monoclinic HfO<sub>2</sub>, Hf-site Li, charge -1, atom: Hf with 6 O at 2.04 to 2.20 Å, 3.7 Å from the defect
functional: PBEsol ΔSCF on r2SCAN geometries
remark: such values missed their lab check, which had only other elements; the frozen core may make Hf's shifts 10 to 20% too large
Hf 4f binding energy shift with respect to the pristine bulk: -0.07 eV

monoclinic HfO2(010) between TiN(001) electrodes with 7.5 more O per nm², Hf atom (bonded to 7 O at 2.04 to 2.38 Å; 2.1 Å from the defect's centre; 3.2 Å into the monoclinic HfO2(010) from the electrode's outer plane) at an O vacancy (2.1 Å into the monoclinic HfO2(010) from the electrode's outer plane) in a stack
functional: r2SCAN ΔSCF
remark: atoms' shifts narrowly missed their lab check; one small model of the interface; includes a wider rearrangement of the stack; the shift's zero is unsure by a few tenths of an eV; the frozen core made Hf's shifts 21% too large in test molecules
Hf 4f binding energy minus its mean over atoms 3 to 5.5 Å from the metal in monoclinic HfO<sub>2</sub>(010) without the defect: 0.39 eV